- CoNi₃Si₈ (space group R3̄m), +1% [100] uniaxial strain: DFT (LDA) density of states within about 0.4 eV of the Fermi energy 0.213 states/eV per atom, strain energy 0.598 meV per atom, axial stress under uniaxial loading (tensile positive) 1.800 GPa
- C14 HfAl2 (space group P63/mmc), +0.8% biaxial strain in the (0001) plane: DFT-PBEsol density of states within about 0.4 eV of the Fermi energy 0.367 states/eV per atom, strain energy 1.835 meV per atom, avg. in-plane stress (+ = tension) 2.202 GPa
- TaPt₄S₁₀ (space group C2/m), under biaxial strain of -3% in the (100) plane: vdW-DF-cx (remark: doubtful) density of states within about 0.4 eV of the Fermi energy 0.264 states/eV per atom
- klockmannite CuSe (space group P63/mmc): MS2 density of states within about 0.4 eV of the Fermi energy 0.335 states/eV per atom
- ordered WSe₀.₂₅Te₁.₇₅ (space group Pm), under +2.25% shear between [001] and [010]: DFT (LDA) density of states within about 0.4 eV of the Fermi energy 0.292 states/eV per atom
- VCo₂PdSi₂ (space group P2₁/m), in the VCo₂NiSi₂ lattice: DFT-PBE density of states within about 0.4 eV of the Fermi energy 0.824 states/eV per atom
- T2-Mo₅B₂Si, external pressure of 15 GPa: WC density of states within about 0.4 eV of the Fermi energy 0.579 states/eV per atom
- ordered PdSi₀.₂₅Ge₀.₇₅ (space group P2₁/m), external pressure of 12 GPa: DFT-r2SCAN density of states within about 0.4 eV of the Fermi energy 0.248 states/eV per atom
- ordered Zr₀.₂₅Ti₀.₇₅GeSi (space group C2): DFT-PBE density of states within about 0.4 eV of the Fermi energy 0.371 states/eV per atom
- ordered WSe₀.₅Te₁.₅ (space group Pm), +3% [010] uniaxial strain: DFT (LDA) density of states within about 0.4 eV of the Fermi energy 0.280 states/eV per atom
- TaNb₆N₇ (space group R3̄): optB88-vdW density of states within about 0.4 eV of the Fermi energy 0.428 states/eV per atom
- KYAu₁₀ (space group P6/mmm): DFT-PBE density of states within about 0.4 eV of the Fermi energy 0.388 states/eV per atom
- SrPbRu₂O₆ (space group Pmn2₁): DFT-r2SCAN density of states within about 0.4 eV of the Fermi energy 0.302 states/eV per atom, spin polarisation near the Fermi level -75.45 %, max. atomic spin moment ms 1.116 Bohr magnetons
- FeCo₃Te₈ (space group R3̄): PBE+U density of states within about 0.4 eV of the Fermi energy 0.253 states/eV per atom, spin polarisation near the Fermi level 81.06 %, max. atomic spin moment ms 2.417 Bohr magnetons
- ZnAsS (space group Pnma): DFT-PBEsol density of states within about 0.4 eV of the Fermi energy 0.216 states/eV per atom
- Hf3NbO8 (space group P2/m): DFT-PBE (remark: doubtful) density of states within about 0.4 eV of the Fermi energy 0.270 states/eV per atom